{"compound": "bixbyite In2O3", "space_group": "No. 206", "system": "N_O–N_O center, charge +2, spin 1, about C2 symmetry, nucleus: In with 6 O at 2.12 to 2.23 Å, 4.83 Å from the atom with the most spin, mean of 2 alike", "method": "HSE06", "remark": "the isotropic part lacks core polarization", "¹¹⁵In hyperfine A-tensor eigenvalue with the smallest absolute value [MHz]": 5.02, "indium-115 hyperfine tensor eigenvalue with the second-largest absolute value [MHz]": 5.12, "principal ¹¹⁵In hyperfine coupling constant of largest magnitude [MHz]": 6.64}